Calculated properties

Calculations on an O atom (neighbours Ga at 1.89 Å (which has 4 O), In at 2.20 Å (5 O), In at 2.23 Å (6 O), In at 2.35 Å (5 O)) in non-crystalline In–Ga–Zn oxide with [In]:[Ga]:[Zn] = 2:1:2 (melt-quench model no. 5, without defects, 1 eV smearing, energy calibration from the experimental ZnO peak position) with r²SCAN with a full core hole (remark: not checked against measurements; a learned potential made the glass) yield a peak absorption cross section at the oxygen K edge (1st peak out of 3) of 1.05 Mb, a maximum cross-section σ_max of O K-edge absorption peak 2 of 3 of 0.59 Mb and a σ_abs at the 3rd of 3 O K-edge peaks of 0.52 Mb.

With DFT (r2SCAN), we obtain for a Ga atom (bonded to 4 O at 1.81 to 1.86 Å) in amorphous ternary oxide containing gallium and zinc in a mole ratio of 1 to 2 (defect-free, melt-quenched sample 4) (remark: such values missed their lab check; a learned potential made the glass) a C_Q(⁷¹Ga) of 12.2 MHz and an EFG tensor asymmetry of 0.47.

Calculations on a symmetric Σ7 (321)[-111] tilt grain boundary in RuAl (CsCl structure) decorated with Co on Al sites (number of solute atoms per unit GB area = 1.0 nm⁻²) with r²SCAN + Landauer transport (remark: this method missed its lab check on pure metals' clean boundaries; what a magnetic solute adds depends strongly on the functional; may not be converged) yield a spin-up areal resistance of 2.19 fΩ m² and a specific resistance of the spin-down channel of 2.11 fΩ m².

With HSE06//r²SCAN+rVV10, we obtain for the reaction NH2(surface) + HF(g) → F(surface) + NH3(g) on α-cristobalite SiO2(101) surface, reconstructed and NH2-decorated, after 0.6 NH2/nm² were exchanged for F (1.63 nm² surface cell) (remark: not checked against measurements; the surface is metastable, as it has a lower form) an average reaction energy from zero to this coverage of -0.83 eV.

Calculations on Hg on Si's site in 4H-SiC (P63mc) (4H polytype, charge +1, spin 3/2, on the hexagonal site of Si, about C3v symmetry, nucleus: Hg with 4 C at 2.18 to 2.19 Å, part of the defect, 2.18 Å from the atom with the most spin) with PBEsol on HSE06 geometries (remark: the isotropic part lacks core polarization) yield a ¹⁹⁹Hg isotropic hyperfine parameter a of -374 MHz and an anisotropic ¹⁹⁹Hg hyperfine constant b (A∥ = a + 2b) of -2.50 MHz.

Calculations on the gas-phase dissociative ionization e⁻ + PdCpH → PdH⁺ + Cp + 2 e⁻ with r²SCAN-D4//ωB97X-D3(BJ) (remark: not checked against measurements) yield a thermochemical onset at 0 K of 10.97 eV.

With DFT (r2SCAN), we obtain for R-3c α-Ga2O3 with 1.56% Mo_Ga (Mo concentration 6.5×10²⁰ cm⁻³) (periodically doped with neutral impurities, r2SCAN cell parameters from before doping, excluding SOC) (remark: not checked against measurements) a calculated band centre of the majority-spin Mo d impurity band in the band gap above the VBM of 2.75 eV, a calculated onset of the majority-spin Mo d-derived gap states above the VBM of 2.71 eV, a calculated E_top of the majority-spin Mo d gap level − E_VBM of 2.83 eV, a fractional occupation of the majority-spin Mo d level within the gap of 100 % and a PDOS weight on Mo of the majority-spin Mo-d in-gap state of 79 %.

Calculations on the etch step *TaOF2 + *F → TaOF3(g) (the Ta is an adatom, and takes F from the terrace) on Ta(110) with a terrace F coverage of 7.3 nm⁻² (1.23 nm² surface cell) with r²SCAN+rVV10 (remark: the saddle may be that of another motion) yield a zero-point correction to the activation barrier of -0.01 eV.

Calculations on an O atom (bonded to 2 Ga and 1 Zn; 2.88 Å from the defect) at an O vacancy holding one H (charge +1; as H on metal; the missing O was bonded to 1 Ga and 2 Zn; nearest metals Zn at 1.7 Å, Zn at 2.0 Å, Ga at 2.9 Å, Ga at 3.0 Å and Ga at 3.4 Å) in amorphous ternary oxide containing gallium and zinc in a mole ratio of 1 to 1 with DFT (r2SCAN) (remark: such values missed their lab check; a learned potential made the glass) yield a ¹⁷O NMR quadrupolar coupling parameter C_Q of -4.75 MHz and an EFG tensor asymmetry of 0.85.

Calculations on the 108 O atoms in amorphous ternary oxide containing indium and gallium in a mole ratio of 1 to 1 (defect-free, melt-quenched sample 8) with DFT (r2SCAN) (remark: not checked against measurements; a learned potential made the glass) yield a mean O 1s core-level binding-energy shift in the initial-state approximation for the 28 sites coordinated by 1 In and 2 Ga, referenced to the mean of all O sites of 0.00 eV and a mean O 1s core-level binding-energy shift in the initial-state approximation for the 3 sites coordinated by 1 In and 3 Ga, referenced to the mean of all O sites of 0.36 eV.

With binary-encounter-Bethe (BEB) theory on G0W0 levels//ωB97X-D3(BJ), we obtain for gaseous AlCl2(StBu) (name: (tert-butanethiolato)dichloroaluminium) (remark: this method missed its lab check) a maximum of the total ionization cross section σ_ion(E) for electron collisions of 24.7 Å².

With ωB97M-V/SMD//B3LYP-D4 with no outer waters and a literature proton hydration energy, we obtain for the reaction [Zr(C4H3O6)(OH)(H2O)3](aq) ⇌ [Zr(C4H3O6)(OH)2(H2O)2]⁻(aq) + H⁺(aq) (ligand, in any protonation state: L-tartrate) (remark: this method missed its lab check; the method's mean absolute error on like measurements is 4.1 log units) a pKa (25 °C) of 5.7 and a standard Gibbs free energy of reaction at 25 °C of 32.4 kJ mol⁻¹.

With one-shot HSE06 on r²SCAN+rVV10 orbitals and geometries, we obtain for a free-standing (111) film of 8 cation layers cut from non-polar orthorhombic (Pbcn) Hf0.5Zr0.5O2 (indexed on a 4.9 × 5.7 × 5.2 Å cell, Hf and Zr in alternate planes, bare) (remark: not checked against measurements; it may have no barrier to the lower form; only metastable; the k-mesh can miss a band edge) an E_vac − E_CBM(bulk) at the surface with the higher vacuum level of 2.23 eV and an electron affinity E_vac − EC (bulk EC, lower of the two faces' vacuum levels) of 1.98 eV.

With r²SCAN ΔSCF on r²SCAN+rVV10 geometries, we obtain for a surface Hf atom (bonded to 6 O, and to N of the adsorbate; 1.9 Å below the adsorbate-free surface's top heavy atom) beside the adsorbed product of the step O-H* + Sn(NMe2)4 → O-Sn(NMe2)3* + HNMe2 on hydroxylated monoclinic HfO2(-111), with 2.3 terminal OH, 2.3 bridging OH and 2.3 H2O per nm² (coverage 0.76 per nm²) (remark: its lab check passed, but had no case like this; the product may have lower forms; less sure for a transition metal in a compound) a hafnium 4f7/2 core-electron binding energy shift (ΔCEBE) from the same level in the substrate of 0.10 eV, an initial-state contribution to the substrate-referenced hafnium 4f7/2 binding-energy shift of 0.09 eV and a Hf 4f7/2 final-state shift vs. the substrate line of 0.01 eV.

Calculations on a hydroxyl's O at interstitial H (charge +1) in non-crystalline In–Ga–Zn oxide with [In]:[Ga]:[Zn] = 2:2:1 with r²SCAN with a full core hole (remark: such values missed their lab check; a learned potential made the glass; some sites include a lasting rearrangement of the glass) yield a site-averaged O K-edge onset shift ΔE_onset for O bonded to 2 In and 1 Ga (3 sites, relative to the same atom in the defect-free cell) of 2.00 eV, a site-averaged O K-edge onset shift ΔE_onset for O bonded to 2 In and 1 Zn (4 sites, relative to the same atom in the defect-free cell) of 2.05 eV, an O K-edge NEXAFS onset shift from the defect-free reference at the same atom, averaged over 4 sites with 3 In nearest neighbors of 1.82 eV, a site-averaged O K-edge onset shift ΔE_onset for O bonded to 1 In and 1 Ga (5 sites, relative to the same atom in the defect-free cell) of 1.26 eV, an O K-edge XANES onset-energy shift relative to the defect-free host at the same atom, averaged over the 4 sites coordinated by 1 In, 1 Ga and 1 Zn of 2.01 eV and a site-averaged O K-edge onset shift ΔE_onset for O bonded to 1 In and 1 Zn (3 sites, relative to the same atom in the defect-free cell) of 1.71 eV.

Calculations on the reaction SiH3N(CH3)2* → SiH2N(CH3)2* + H* on Co/Si-terminated CoSi(100) precovered with 13.7 Si per nm² (1.17 nm² cell) with rev-vdW-DF2 (remark: this method missed its lab check on clean surfaces' barriers; it binds differently on the clean surface) yield a ΔEa,app (covered − clean), with gas-phase reference states of 1.79 eV.